DFT results

bare Co(0001), surface Co atom (bonded to 9 Co, and to 2 C and Ru of the adsorbate; 0.1 Å above the adsorbate-free surface's top heavy atom) beside intact adsorbed tricarbonyl(1,3-cyclohexadiene)ruthenium, coverage 1.19 per nm²
functional: PBEsol ΔSCF on r2SCAN+rVV10 geometries
remark: its lab check passed, but had no case like this; its calibration, in a metal, may not carry over; about the mean of a spin-split line
Co 2p3/2 core-level binding energy relative to E_F (calibrated against one experimental peak): 778.31 eV